Formula & Space group & Method & Mean relative phonon linewidth at 300 K (BTE, PBEsol) [%] & Smallest eigenvalue of κ_lat (PBEsol, phonon BTE, T = 300 K) [W/mK] & PBEsol-BTE phonon thermal conductivity anisotropy factor (maximum/minimum) at T = 300 K & Lattice thermal conductivity along the most conductive direction at 300 K from the Boltzmann transport equation with PBEsol [W/mK] & MFP above which phonons contribute half of κL at 300 K from the Boltzmann transport equation with PBEsol [nm] & Average lattice thermal conductivity of the isotopically pure crystal at 300 K (BTE, PBEsol) [W/mK] \\
\hline
IrAsSe & P2₁3 & PBEsol & 0.2 & 28.22 & 1.00 & 28.22 & 168.6 & 29.08 \\